Simulation summary

LaAu2AgZn2 in P-3m1 / DFT-r2SCAN / resistivity from phonons at 300 K (in the basal plane): 22.05 μΩ cm / resistivity from phonons at 300 K (along c): 50.98 μΩ cm / electron-phonon coupling constant λ: 0.677 / electrons' mean free path at 300 K: 5.372 nm
Cd4ZnSe5 in R-3m / DFT-r2SCAN / formation energy: -0.6 eV/atom